First-principles data

We ran PBEsol on P substituting for N (PN) in Ti4InBiN2 in P-6m2 (1 out of 8) and found that its average DOS within approximately ±0.4 eV of the Fermi level is 0.659 states/eV per atom.